DFT results

Formula & Case & Theory & Remark & Result \\
\hline
amorphous HfO2 with 6.7 OH per nm² & reaction [C2H5O]* + Hf(NEtMe)4 → NEtMe* + [C2H5O]Hf(NEtMe)3 (Hf(NEtMe)4 = tetrakis(ethylmethylamido)hafnium) at a full inhibitor layer of ethanol (bound by EtOH + OH* → C2H5O* + H2O; 5.9 per nm²), less one molecule per cell,, 1.19 nm² cell, gas at 10 Pa & transition-state theory on optB88-vdW//r2SCAN+rVV10 & not checked against measurements; from a constrained structure, not a true saddle; one patch of a glass that a learned potential made; with estimated vibrations & log10 of the backward rate constant (s⁻¹) at 250 °C -3.2; log10 γ (γ = reaction probability per collision) at 250 °C -17.5 \\
bare Cu(111) surface & reaction Mo(PhEt)2 → Mo(PhEt)* + PhEt* (Mo(PhEt)2 = bis(ethylbenzene)molybdenum), 10 Pa gas pressure, 1.48 nm² cell & transition-state theory on r2SCAN+rVV10 & this method missed its lab check on sticking probabilities; a by-product's leaving isn't counted; a structure isn't fully relaxed; crowded by its periodic images; the adsorbed molecule is an ion; the path was followed in a higher electronic state; the product can fall back, so it assumes a further step that takes 1 s; the saddle covers only part of the step & log10 of the site-normalised net rate (s⁻¹) at 150 °C, parallel reactions not considered -3.6; log10 of the site-normalised net rate (s⁻¹) at 250 °C, parallel reactions not considered -0.5; log10 of the site-normalised net rate (s⁻¹) at 350 °C, parallel reactions not considered -0.2; log10 of the site-normalised net rate (s⁻¹) at 450 °C, parallel reactions not considered -1.7 \\
bare W(110) surface & reaction [C6H5N]H* + Ta(NtBu)(NMe2)3 → [C6H5N]Ta(NtBu)(NMe2)2* + HNMe2 (Ta(NtBu)(NMe2)3 = (tert-butylimido)tris(dimethylamido)tantalum) at a full inhibitor layer of aniline (bound by aniline → C6H6N* + ½ H2; 2.7 per nm²), less one molecule per cell,, 10 Pa gas pressure, 1.48 nm² cell & transition-state theory on optB88-vdW//r2SCAN+rVV10 & not checked against measurements; from a constrained structure, not a true saddle; its electronic state is in doubt; with estimated vibrations & base-10 logarithm of the unimolecular rate constant from the adsorbed state in s⁻¹ at 250 °C 3.3 \\
bare Mo(110) & reaction C8H17S* + H2 → OctSH + H* at a full inhibitor layer of 1-octanethiol (bound by OctSH → C8H17S* + ½ H2; 5.9 per nm²), 1.54 nm² cell & rev-vdW-DF2//r2SCAN+rVV10 & r2SCAN+rVV10 missed its lab check on layers' densities and losses & reaction energy to the adsorbed products, relative to the separated reactants 0.23 eV; ΔE_r for non-interacting reactants going to non-interacting products 2.64 eV; product desorption energy 2.41 eV \\
clean (100) surface of TiN & reaction [C4H9S]* + CCTBA → [C4H9S]Co2(CO)5(C6H10)* + CO (CCTBA = dicobalt hexacarbonyl tert-butylacetylene) at a full inhibitor layer of butanethiol (bound by BuSH → C4H9S* + ½ H2; 5.6 per nm²), less one molecule per cell,, 10 Pa gas pressure, 1.78 nm² cell & transition-state theory on optB88-vdW//r2SCAN+rVV10 & not checked against measurements; a structure isn't fully relaxed; from a constrained structure, not a true saddle; its electronic state is in doubt; the reference layer relaxed to a lower form; with estimated vibrations & Arrhenius activation energy E_a with the adsorbed state as initial state, T = 250 °C 4.50 eV; base-10 logarithm of the unimolecular rate constant from the adsorbed state in s⁻¹ at 250 °C -30.4 \\
Si(100)-(2×1), with one NH2 and one H on each dimer, and every NH2 on the same side of the row & HfCl4 adsorbed, 1.18 nm² cell & optB88-vdW//r2SCAN+rVV10 & not checked against measurements & molecular adsorption energy (negative if bound) -1.76 eV \\
amorphous Al2O3 with 7.2 OH per nm² & reaction O-H* + MoF6 → O-MoF5* + HF at a full inhibitor layer of ethanol (bound by EtOH + OH* → C2H5O* + H2O; 5.4 per nm²), 1.11 nm² cell, gas at 10 Pa & transition-state theory on optB88-vdW//r2SCAN+rVV10 & not checked against measurements; from a constrained structure, not a true saddle; one patch of a glass that a learned potential made; the slab has a lower form; with estimated vibrations & log10 of the site-normalised net rate (s⁻¹) at 250 °C, parallel reactions not considered -1.1; log10 of the site-normalised net rate (s⁻¹) at 400 °C, parallel reactions not considered -1.1; log10 of the site-normalised net rate (s⁻¹) at 550 °C, parallel reactions not considered -1.0 \\
disordered RuO2 layer on Ru(0001), with 3.8 OH per nm² (a model of ruthenium's native oxide) & tetrakis(dimethylamido)titanium adsorbed, 1.57 nm² cell & r2SCAN+rVV10 & includes a change of the surface's moments; includes a rearrangement of the surface; one patch of a glass that a learned potential made & shortest Ti–O distance between the molecule and the surface (Ti in the molecule, O in the surface) 2.01 angstrom; shortest N–Ru distance between the molecule and the surface (N in the molecule, Ru in the surface) 2.05 angstrom; maximum Ti-N bond elongation upon adsorption 12 %; Bader net charge of the adsorbate 0.58 e \\
amorphous MoO3 with 4.1 OH per nm² (a model of molybdenum's native oxide), carrying the product of O-H* + Ru(EtCp)2 → O-Ru(EtCp)* + EtCpH & H2 adsorbed, 1.46 nm² of surface per supercell & transition-state theory on rev-vdW-DF2//r2SCAN+rVV10 & not checked against measurements; one patch of a glass that a learned potential made; the reference surface relaxed to a lower form & Arrhenius E_des for intact molecular desorption at 250 °C 0.01 eV; log10 k_des (k_des in s⁻¹) for desorption of the intact molecule at 150 °C 12.5; log10 k_des (k_des in s⁻¹) for desorption of the intact molecule at 250 °C 12.5; log10 k_des (k_des in s⁻¹) for desorption of the intact molecule at 350 °C 12.5; log10 k_des (k_des in s⁻¹) for desorption of the intact molecule at 450 °C 12.5 \\
bare cubic TaN(100), distorted & reaction Hf(NMe2)4 → Hf(NMe2)3* + NMe2* (Hf(NMe2)4 = tetrakis(dimethylamido)hafnium), 10 Pa gas pressure, 1.54 nm² cell & transition-state theory on r2SCAN+rVV10 & this method missed its lab check on sticking probabilities; a structure isn't fully relaxed; includes a rearrangement of the surface; the ideal slab's distortion is peculiar to this cell; with estimated vibrations & log10 of the pre-exponential factor for the reaction from the adsorbed state in s⁻¹ at 250 °C 13.1; base-10 logarithm of the unimolecular rate constant from the adsorbed state in s⁻¹ at 250 °C 3.4 \\
bare Co(0001) surface & tetrakis(dimethylamido)hafnium adsorbed on a full inhibitor layer of butylphosphonic acid (bound by BuPO3H2 → PC4H10O3* + ½ H2; 5.4 per nm²), 1.47 nm² of surface per supercell & optB88-vdW//r2SCAN+rVV10 & not checked against measurements & molecular adsorption energy (negative if bound) -0.77 eV \\
monoclinic ZrO2(-111), hydroxylated (4.5 bridging OH per nm²) & reaction O-H* + Zr(NMe2)4 → O-Zr(NMe2)3* + HNMe2 (Zr(NMe2)4 = tetrakis(dimethylamido)zirconium) at a full inhibitor layer of butanethiol (bound by BuSH + OH* → C4H9S* + H2O; 3.0 per nm²), 1.33 nm² of surface per supercell & r2SCAN+rVV10 & not checked against measurements; other bonds change too & reaction energy to the adsorbed products, relative to the separated reactants -1.11 eV; ΔE_r for non-interacting reactants going to non-interacting products -1.47 eV \\
Si0.5Ge0.5(100)-(2×1), with one H on each dimer atom & reaction Ge-H* + Si3H8 → Ge-SiH(SiH3)2* + H2, 1.22 nm² cell & rev-vdW-DF2//r2SCAN+rVV10 & r2SCAN+rVV10 missed its lab check on barriers; one random arrangement of the alloy & activation energy from the adsorbed state 1.64 eV; apparent activation energy relative to the separated reactants 1.19 eV \\
a-Si3N4 slab terminated by NH2 (4.3 nm⁻²) and NH (4.3 nm⁻²) & reaction N-H* + Ru(EtCp)(NC4H4) → N-Ru(NC4H4)* + EtCpH (Ru(EtCp)(NC4H4) = (ethylcyclopentadienyl)(pyrrolyl)ruthenium), 10 Pa gas pressure, 1.16 nm² cell & transition-state theory on HSE06-D3(BJ)//r2SCAN+rVV10 & r2SCAN+rVV10 missed its lab check on sticking probabilities; a structure isn't fully relaxed; its edge-sharing tetrahedra may be unusually reactive; one patch of a glass that a learned potential made; the product can fall back, so it assumes a further step that takes 1 s; the slab has a lower form & log10 of the site-normalised net rate (s⁻¹) at 350 °C, parallel reactions not considered -19.2; log10 of the site-normalised net rate (s⁻¹) at 450 °C, parallel reactions not considered -16.0 \\
hexagonal-phase La2O3(0001) hydroxylated to 10.0 OH groups/nm² & reaction O-H* + Ru(EtCp)2 → O-Ru(EtCp)* + EtCpH (Ru(EtCp)2 = bis(ethylcyclopentadienyl)ruthenium) at a full inhibitor layer of aniline (bound by aniline + OH* → C6H6N* + H2O; 3.3 per nm²), less one molecule per cell,, 10 Pa gas pressure, 1.20 nm² cell & transition-state theory on HSE06-D3(BJ)//r2SCAN+rVV10 & not checked against measurements; other bonds change too; the slab has a lower form; the surface has many forms, and lower ones may exist; with estimated vibrations & log10 of the site-normalised net rate (s⁻¹) at 150 °C, parallel reactions not considered -24.6; log10 of the site-normalised net rate (s⁻¹) at 250 °C, parallel reactions not considered -20.2; log10 of the site-normalised net rate (s⁻¹) at 350 °C, parallel reactions not considered -17.2 \\
bare Ru(0001) surface & tetrakis(dimethylamido)hafnium adsorbed on a full inhibitor layer of diethyl disulfide (bound by Et2S2 → 2 C2H5S*; 2.5 per nm²), less one molecule per cell,, 10 Pa gas pressure, 1.57 nm² cell & transition-state theory on r2SCAN+rVV10 & not checked against measurements; with estimated vibrations & lg θ_eq for molecular adsorption at 250 °C, with no reactions considered -4.9 \\
amorphous SiO2 with 4.1 OH per nm², carrying the product of O-H* + Mo(PhEt)2 → O-Mo(PhEt)(PhEt·H)* & reaction Mo(PhEt)(PhEt·H)* + H2 → MoH(PhEt)(PhEt·H)* + H* (with that H on an atom that held the fragment, and then MoC16H22 leaves to the gas), 1.45 nm² cell & ωB97M-V//r2SCAN+rVV10 & not checked against measurements; a lower path may exist; an approximate top, which may be no true saddle; one patch of a glass that a learned potential made; the precursor's own reaction is doubtful; the saddle covers only part of the step; the slab has a lower form & activation energy from the adsorbed state 1.00 eV; apparent activation energy relative to the separated reactants 0.91 eV \\
model native oxide of W: a-WO3, 4.1 OH nm⁻² & reaction O-H* + MoCl5 → O-MoCl4* + HCl at a full inhibitor layer of acetic acid (bound by AcOH + OH* → C2H3O2* + H2O; 3.4 per nm²), 10 Pa gas pressure, 1.46 nm² cell & transition-state theory on HSE06-D3(BJ)//r2SCAN+rVV10 & not checked against measurements; a product has no bond to the surface, and might desorb; a surface atom is drawn up, over an unknown barrier; an unconfirmed saddle; its electronic state is in doubt; may be too low, as electrons probably enter the slab's coarsely sampled conduction band; one patch of a glass that a learned potential made; with estimated vibrations & log10 of the backward rate constant (s⁻¹) at 400 °C 1.8 \\
Cu2O(100) with 5.6 bridging OH per nm² (a model of copper's native oxide), carrying the product of O-H* + Ru(acac)2(CO)2 → O-Ru(acac)(CO)2* + Hacac & H2 adsorbed, 1.43 nm² cell & transition-state theory on rev-vdW-DF2//r2SCAN+rVV10 & not checked against measurements; the precursor's own reaction is doubtful; the reference surface relaxed to a lower form & Arrhenius E_des for intact molecular desorption at 250 °C 0.42 eV; log10 k_des (k_des in s⁻¹) for desorption of the intact molecule at 150 °C 10.5; log10 k_des (k_des in s⁻¹) for desorption of the intact molecule at 250 °C 11.5; log10 k_des (k_des in s⁻¹) for desorption of the intact molecule at 350 °C 12.1; log10 k_des (k_des in s⁻¹) for desorption of the intact molecule at 450 °C 12.6 \\
bare Pt(111) & tetrakis(dimethylamido)hafnium adsorbed on a full inhibitor layer of butylphosphonic acid (bound by BuPO3H2 → PC4H10O3* + ½ H2; 4.8 per nm²), 1.67 nm² cell, gas at 10 Pa & transition-state theory on rev-vdW-DF2//r2SCAN+rVV10 & not checked against measurements; with estimated vibrations & lg θ_eq for molecular adsorption at 250 °C, with no reactions considered -8.9 \\
AlN(0001), with NH2 on three in four of the top Al atoms and NH3 on the rest, carrying the product of RuCpEt(CO)2 → Ru(C5H5)Et(CO)* + CO & reaction Ru(C5H5)Et(CO)* + H2 → RuH(C5H5)(CO)* + C2H6, 1.00 nm² of surface per supercell & rev-vdW-DF2//r2SCAN+rVV10 & not checked against measurements; other bonds change too; the gaseous product is hardly bound there; the polar slab has an unscreened field; the precursor's own reaction is doubtful & reaction energy to the adsorbed products, relative to the separated reactants -0.52 eV \\
wurtzite CoO(0001) with 5.7 bridging OH per nm² (a model of native cobalt oxide) & (cyclopentadienyl)tris(dimethylamido)hafnium adsorbed, 1.40 nm² of surface per supercell & transition-state theory on rev-vdW-DF2//r2SCAN+rVV10 & not checked against measurements; includes a rearrangement of the surface; this method nearly closes the oxide's gap & Arrhenius E_des for intact molecular desorption at 250 °C 1.17 eV; log10 k_des (k_des in s⁻¹) for desorption of the intact molecule at 150 °C 9.4; log10 k_des (k_des in s⁻¹) for desorption of the intact molecule at 250 °C 12.1 \\